| Formula | Symmetry | System | Theory | Result |
|---|---|---|---|---|
| BaAu3Al2 | P6/mmm, no. 191 | non-spin-polarized | DFT (r2SCAN) | volumetric mass density 10.07 g/cm^3; cohesive energy (E_coh) 3.84 eV per atom; density of states at the Fermi level 0.405 per eV per atom |
| UNbO4Cl2 | P2_1/m, no. 11 | - | r²SCAN+rVV10 | volumetric mass density 5.58 g/cm^3; formation energy ΔE_cp relative to the most competing phases 44 meV atom⁻¹; cohesive energy (E_coh) 6.12 eV per atom |